Simulation summary

With transition-state theory on optB88-vdW//r2SCAN+rVV10, we obtain for the reaction O-H* + GeH4 → O-GeH3* + H2 on methylated amorphous SiO2 with 2.8 Si-CH3/nm² and 1.4 OH/nm² (model of SiOCH) (1.45 nm² cell, gas at 10 Pa) (remark: r2SCAN+rVV10 missed its lab check on sticking probabilities; one patch of a glass that a learned potential made; the slab may have a lower form) a Arrhenius activation energy of the reaction from the adsorbed state (250 °C) of 1.87 eV, a log10 of the rate constant of the reaction from the adsorbed state in s⁻¹ (250 °C) of -6.7, a log10 of the reverse rate constant in s⁻¹ (250 °C) of -9.4 and a log10 of the reaction probability per collision (250 °C) of -17.6.
With transition-state theory on HSE06-D3(BJ)//r2SCAN+rVV10, we obtain for the reaction N-H* + WCl5 → N-WCl4* + HCl on amorphous Si3N4 with 4.3 NH2 and 4.3 NH per nm² (1.16 nm² cell, gas at 10 Pa) (remark: r2SCAN+rVV10 missed its lab check on sticking probabilities; includes a surface proton's move; its edge-sharing tetrahedra may be unusually reactive; one patch of a glass that a learned potential made; other bonds change too; the slab has a lower form) a Arrhenius activation energy of the reaction from the adsorbed state (250 °C) of 0.79 eV and a log10 of the rate constant of the reaction from the adsorbed state in s⁻¹ (250 °C) of 5.3.